Simulation summary

HSE06 predicts that a single oxygen vacancy co-decorated with H and F near the amorphous HfO2/amorphous In2O3 heterointerface (0.6 Å from interface 1 on the amorphous In2O3 side) (remark: one site in one model; not checked against measurements) has a binding energy (positive if bound) relative to a free H atom and a free F atom (charge 0 before and after) of 6.71 eV.